Task: estimate the DFT (r2SCAN) result for monoclinic Hf$_{2}$CoSn$_{2}$ in C2/m, #12.
Answer: Hf 5d partial density of states at the Fermi level per eV per Hf atom 0.62, Co 3d partial density of states at the Fermi level per eV per Co atom 0.71, Sn 5s partial density of states at the Fermi level per eV per Sn atom 0.016 and Sn 5p partial density of states at the Fermi level per eV per Sn atom 0.17

Task: estimate the DFT (r2SCAN) result for TiPd2Cu in I4/mmm.
Answer: Ti 3d partial density of states at the Fermi level per eV per Ti atom 1.06, Pd 4d partial density of states at the Fermi level per eV per Pd atom 0.11 and Cu 3d partial density of states at the Fermi level per eV per Cu atom 0.11

Q: What does DFT (r2SCAN) give for TiMnPt6 in P4/mmm?
A: The Ti 3d partial density of states at the Fermi level per eV per Ti atom is 0.31, the Mn 3d partial density of states at the Fermi level per eV per Mn atom is 0.19 and the Pt 5d partial density of states at the Fermi level per eV per Pt atom is 0.72.

Q: What does DFT (r2SCAN) give for Sc5Ga2Al in I4/mcm?
A: The Sc 3d partial density of states at the Fermi level per eV per Sc atom is 0.95, the Ga 4s partial density of states at the Fermi level per eV per Ga atom is 0.022, the Ga 4p partial density of states at the Fermi level per eV per Ga atom is 0.27 and the Al 3p partial density of states at the Fermi level per eV per Al atom is 0.15.

Q: What does DFT (r2SCAN) give for tetragonal Ba$_{2}$In$_{4}$Sn$_{3}$Ge in P$\bar{4}$m2, #115?
A: The Ge 4p partial density of states at the Fermi level per eV per Ge atom is 0.48.

Task: estimate the DFT (r2SCAN) result for tetragonal Y$_{4}$AgIn$_{3}$ in P4/mmm, #123.
Answer: Y 4d partial density of states at the Fermi level per eV per Y atom 0.89, Ag 4d partial density of states at the Fermi level per eV per Ag atom 0.094, In 5s partial density of states at the Fermi level per eV per In atom 0.030 and In 5p partial density of states at the Fermi level per eV per In atom 0.24

Q: What does DFT (r2SCAN) give for tetragonal YMg$_{2}$Al$_{5}$ in I4/mmm, #139?
A: The Y 4d partial density of states at the Fermi level per eV per Y atom is 0.49 and the Al 3p partial density of states at the Fermi level per eV per Al atom is 0.32.

Q: What does DFT (r2SCAN) give for tetragonal Sc$_{2}$RuBi in P4/mmm, #123?
A: The Sc 3d partial density of states at the Fermi level per eV per Sc atom is 0.28, the Ru 4d partial density of states at the Fermi level per eV per Ru atom is 0.099, the Bi 6s partial density of states at the Fermi level per eV per Bi atom is 0.043 and the Bi 6p partial density of states at the Fermi level per eV per Bi atom is 0.27.

Q: What does DFT (r2SCAN) give for orthorhombic YScMg in Cmcm, #63?
A: The Y 4d partial density of states at the Fermi level per eV per Y atom is 1.05 and the Sc 3d partial density of states at the Fermi level per eV per Sc atom is 0.84.

Task: estimate the r2SCAN+U result for monoclinic K$_{3}$Mn$_{2}$O$_{8}$ in C2/m, #12.
Answer: Mn 3d partial density of states at the Fermi level per eV per Mn atom 0.76 and O 2p partial density of states at the Fermi level per eV per O atom 0.28

Q: What does DFT (r2SCAN) give for monoclinic Nb$_{2}$FeSi$_{2}$ in C2/m, #12?
A: The Nb 4d partial density of states at the Fermi level per eV per Nb atom is 0.68, the Fe 3d partial density of states at the Fermi level per eV per Fe atom is 0.87 and the Si 3p partial density of states at the Fermi level per eV per Si atom is 0.072.

Q: What does DFT (r2SCAN) give for orthorhombic BaCaAu$_{3}$ in Cmcm, #63?
A: The Ba 5d partial density of states at the Fermi level per eV per Ba atom is 0.54, the Ca 3d partial density of states at the Fermi level per eV per Ca atom is 0.36 and the Au 5d partial density of states at the Fermi level per eV per Au atom is 0.039.

Q: What does DFT (r2SCAN) give for tetragonal Ba$_{2}$Pd$_{4}$In$_{3}$Bi in P$\bar{4}$m2, #115?
A: The Ba 5d partial density of states at the Fermi level per eV per Ba atom is 0.39, the Pd 4d partial density of states at the Fermi level per eV per Pd atom is 0.18, the In 5s partial density of states at the Fermi level per eV per In atom is 0.079, the In 5p partial density of states at the Fermi level per eV per In atom is 0.54, the Bi 6s partial density of states at the Fermi level per eV per Bi atom is 0.033 and the Bi 6p partial density of states at the Fermi level per eV per Bi atom is 0.41.

Task: estimate the DFT (r2SCAN) result for orthorhombic Sr$_{2}$PdAg$_{3}$ in Pmm2, #25.
Answer: Sr 4d partial density of states at the Fermi level per eV per Sr atom 0.43, Pd 4d partial density of states at the Fermi level per eV per Pd atom 0.16 and Ag 4d partial density of states at the Fermi level per eV per Ag atom 0.033

Q: What does DFT (r2SCAN) give for monoclinic Ti$_{4}$C$_{3}$ in C2/m, #12?
A: The Ti 3d partial density of states at the Fermi level per eV per Ti atom is 0.53 and the C 2p partial density of states at the Fermi level per eV per C atom is 0.099.

Task: estimate the DFT (r2SCAN) result for tetragonal La$_{2}$YRh$_{4}$Ga$_{3}$ in P$\bar{4}$m2, #115.
Answer: La 5d partial density of states at the Fermi level per eV per La atom 0.77, La 4f partial density of states at the Fermi level per eV per La atom 0.077, Y 4d partial density of states at the Fermi level per eV per Y atom 0.84, Rh 4d partial density of states at the Fermi level per eV per Rh atom 0.38, Ga 4s partial density of states at the Fermi level per eV per Ga atom 0.054 and Ga 4p partial density of states at the Fermi level per eV per Ga atom 0.49